Computed values

Crystal	Space group	System	Method	Remark	Result
tetradymite-type Sb2Te2Se	R-3m	electrons	r²SCAN + SOC	The undoped crystal's own electrons and holes change the coefficient by 10 μV/K or more up to 10¹⁸ per cm³ at 300 K, up to 10¹⁹ at 600 K and up to 10¹⁹ at 900 K, and the second set's often at heavier doping and lower temperature too. Those values, of which some even have their sign reversed, hang on the gap, and on giving electrons and holes the same relaxation time. r2SCAN usually makes a gap too narrow. HSE06 gives these bands a gap of 0.03 eV	highest power factor normalised by the relaxation time at room temperature 13 ×10¹⁰ W/(m K² s)
Ga₀.₃₁₂₅Al₀.₆₈₇₅N/Al₀.₈₁₂₅In₀.₁₈₇₅N heterojunction, coherently strained to (0001)-oriented GaN	-	-	HSE06 + SOC	the electron barrier from the first layer into the second missed its lab check	calculated band gap of Al0.8125In0.1875N 3.908 eV
CaY₂S₄	Pnma	-	DFT-r2SCAN	-	polaron effective mass mp* (holes) 1.4 m0
Pd₅S₂	C2/c	-	DFT-r2SCAN	-	hyperbolic bandwidth 0.00 eV
zircon LuVO₄	-	antisite Lu on the vanadium sublattice (Lu_V), in the growth that favours it most	r²SCAN with HSE06 band edges	-	E_f(q = -2, EF = E_VBM) 9.44 eV
CrNi₃Pd₄	C2/m	-	DFT-r2SCAN	-	resistivity × MFP, worst axis 17.6 ×10⁻¹⁶ Ω m²; transport spin polarization 25 %
Bi₄SnTe₇	P-3m1	holes	r²SCAN + SOC	The undoped crystal's own electrons and holes change the coefficient by 10 μV/K or more up to 10¹⁹ per cm³ at 300 K, up to 10²⁰ at 600 K and up to 10²⁰ at 900 K, and the second set's often at heavier doping and lower temperature too. Those values, of which some even have their sign reversed, hang on the gap, and on giving electrons and holes the same relaxation time. r2SCAN usually makes a gap too narrow. HSE06 gives these bands a gap of 0.06 eV	S at carrier concentration 1e+18 cm⁻³ and T = 600 K 14 μV K⁻¹; S at carrier concentration 1e+19 cm⁻³ and T = 600 K 35 μV K⁻¹
CuGa₅O₈	F-43m	-	DFT-r2SCAN	-	per-atom electron population of the occupied Cu(3d) states 9.7
Ba₂V₂Te₂O₁₁	P2₁/m	on the r2SCAN structure	G0W0 from r²SCAN, plus r²SCAN's shift by spin-orbit coupling	-	calculated bandgap 5.19 eV
Ti₂CoPd₉	P4/mmm	-	DFT-r2SCAN	-	main component Vzz of the EFG tensor at Ti -0.19 ×10²¹ V/m²; asymmetry parameter η of the Ti EFG tensor 0.08; abs(CQ) for Ti 1.16 MHz; maximum titanium nuclear quadrupole resonance (NQR) frequency 0.248 MHz; main component Vzz of the EFG tensor at Co -7.32 ×10²¹ V/m²; asymmetry parameter η of the Co EFG tensor 0.01
SnI₂	C2/m	-	HSE06 + SOC	-	intrinsic electron or hole concentration at 900 K 3.6e+14 per cm³
K3Ca(PO4)2	C2/m	-	r²SCAN shifted to the HSE06 gap	-	direct optical absorption coefficient α at λ = 589 nm 19 per μm
Zr₅PtSb₃	P6₃/mcm	-	DFT-r2SCAN	-	main component Vzz of the EFG tensor at Pt 2.61 ×10²¹ V/m²; asymmetry parameter η of the Pt EFG tensor 0.00
LiAlSi(110)/Cu₂O(110)	-	-	r²SCAN+rVV10	-	W_sep 1.81 J m⁻²; interface dipole potential -0.40 eV
Rb₂Cu₂TiS₄	P4₂/mcm	on the r2SCAN structure	G0W0 from r²SCAN, plus r²SCAN's shift by spin-orbit coupling	-	calculated lowest direct bandgap 3.23 eV
Ca₂Sb₂O₂Se₃	C2/m	-	HSE06 + SOC	-	intrinsic S(300 K) along the σ_max axis 90 μV K⁻¹; intrinsic S(600 K) along the σ_max axis -1 μV K⁻¹; thermoelectric power of the undoped crystal along its second-best conducting axis at room temperature -90 μV K⁻¹